| Formula | Space group | Method | DOS within ~0.2 eV of EF [states/eV per atom] |
|---|---|---|---|
| Cr2Zn2CoNi | Amm2 | PBEsol | 0.508 |